An O atom (bonded to 3 Ga; to 1 In and 3 Ga without the defect; 3.38 Å from the defect) at an O vacancy (charge +2; the missing O was bonded to 1 In and 2 Ga; nearest metals Ga at 2.1 Å, In at 2.2 Å, Ga at 2.4 Å, Zn at 3.0 Å and Ga at 3.0 Å) in amorphous InGaZnO4 (cooled at 270 K/ps) was studied in LAK on r2SCAN geometries (remark: such values missed their lab check; a learned potential made the glass; includes a lasting rearrangement of the glass), where its oxygen-17 quadrupolar coupling C_Q equals 3.95 MHz.